First-principles data

- YScAl2Ga2N6 [Pmm2]: RPBE (remark: doubtful: it includes the strain energy of another functional's geometry) ΔE_mix vs. Pmm2 YSc3Ga2N6 and Pmm2 YAl3Ga2N6 -0.387 meV per atom